Simulation summary

Q: What does PBE give for KRbAu2 (Fm-3m)?
A: The density is 6.190 g/cm³, the mean distance to the nearest neighbour is 3.561 Å, the lattice constant a is 8.225 Å and the mean distance from the K site to its 8 nearest neighbours is 3.561 Å.